Computed values

| compound | space group | case | method | remark | result |
|---|---|---|---|---|---|
| m-hafnia | - | complex of sulfur at the oxygen position and a vacancy on the oxygen sublattice (S(O)–V(O)), at O sites with 3 Hf neighbors (average 2.08 Å) and 3 Hf neighbors (average 2.08 Å), spin moment 1 μB in the +3 charge state and 0 μB in the +2 charge state, with the +3 charge state in a metastable structure | DD-r2SCAN | it has rearranged away from the named sites; one charge is never the lowest (negative U); the host also self-traps holes; such barriers missed their lab check, and real ones can be far lower | non-radiative hole-capture barrier by Marcus theory, starting from charge state +2 0.00 eV |
| diamond cubic Si | Fd-3m | Au on Si's site next to interstitial C, net spin 2 μB at charge +1 and 1 μB at charge 0 | DD-r2SCAN | the same atoms are lower as another defect; the spin is unsure; the carrier changes its orbital on the way; such barriers missed their lab check, and real ones can be far lower | non-radiative hole-capture barrier by Marcus theory, starting from charge state 0 0.01 eV |
| w-aluminum nitride | - | complex of calcium at the aluminum position and a vacancy on the nitrogen sublattice (Ca(Al)–V(N)), overall spin moment 0 μB when the defect charge is +2, 1 μB when it is +1 | HISS | such barriers missed their lab check, and real ones can be far lower | Eb (Marcus), electron capture, q = +2 2.36 eV; ΔEb for hole capture, q = +1 (classical, from potential energy curves along the configuration coordinate) 0.12 eV; non-radiative hole-capture barrier by Marcus theory, starting from charge state +1 0.09 eV |
| carbon | Fd-3m, No. 227 | substitutional scandium impurity (Sc(C)), overall spin moment 0 μB when the defect charge is +1, 1 μB when it is 0 | HSE06 hybrid DFT | the spin is unsure; may be a broken-symmetry spin state; such barriers missed their lab check, and real ones can be far lower | non-radiative hole-capture barrier by Marcus theory, starting from charge state 0 0.89 eV |
| α-quartz silicon dioxide | P3_221, No. 154 | complex of germanium at the silicon position and a vacancy on the oxygen sublattice (Ge(Si)–V(O)), overall spin moment 0 μB when the defect charge is +2, 1 μB when it is +1 | DD-r2SCAN | one charge is never the lowest (negative U); an unsure charge correction; the carrier changes its orbital on the way; one vibration describes it poorly; such barriers missed their lab check, and real ones can be far lower | Eb (Marcus), electron capture, q = +2 1.31 eV; ΔEb for hole capture, q = +1 (classical, from potential energy curves along the configuration coordinate) 0.51 eV; non-radiative hole-capture barrier by Marcus theory, starting from charge state +1 0.09 eV |
| ordered Hf0.5Zr0.5O2 | Pc, No. 7 | oxygen–zirconium divacancy (V(O)–V(Zr)), 1Hf+2Zr-coordinated O site (mean 2.11 Å), net spin polarization 1 μB in the -1 charge state and 0 μB in the -2 charge state | HSE06 hybrid DFT | one charge is never the lowest (negative U); the carrier changes its orbital on the way; such barriers missed their lab check, and real ones can be far lower | Eb (Marcus), electron capture, q = -1 1.46 eV |
| zinc-blende gallium(III) phosphide | F-43m, No. 216 | palladium at the gallium position (Pd(Ga)), overall spin moment 2 μB when the defect charge is +1, 3 μB when it is 0 | HSE06 hybrid DFT | the spin is unsure; such barriers missed their lab check, and real ones can be far lower | non-radiative hole-capture barrier by Marcus theory, starting from charge state 0 0.00 eV |
| rutile TiO2 | P42/mnm | Fe on Ti's site, net spin 3 μB at charge +1 and 4 μB at charge 0 | r2SCAN meta-GGA | one charge is never the lowest (negative U); the spin is unsure; depends on the cell's size; from an extrapolated curve; such barriers missed their lab check, and real ones can be far lower | Eb (Marcus), electron capture, q = +1 0.24 eV |